First-principles data

Within r²SCAN, a C vacancy with added 3 H near the interface of SiO2 on the polar faces of 4H-SiC (3.8 Å deep in 4H-SiC, interface 1, Si-face (0001) 4H-SiC/SiO2) (remark: one site in one model; shallow levels aren't counted) is found to have a stable charge with the Fermi level at the VBM of 4H-SiC of 1 e and a stable charge with the Fermi level at the CBM of 4H-SiC of -1 e.
Within TASK, interstitial C near the interface of Al2O3 on 4H-SiC(0001) (1.7 Å into the 4H-SiC from interface 2, the C face, (000-1), of 4H-SiC against Al2O3, bonded to 2 C at charge +2, bonded to 2 C + 1 Si at charge -2) (remark: one site in one model; shallow levels aren't counted; includes a wider rearrangement of the stack; the defect moves or rebonds away from this site) is found to have a stable charge with the Fermi level at the VBM of 4H-SiC of 2 e and a stable charge with the Fermi level at the CBM of 4H-SiC of -2 e.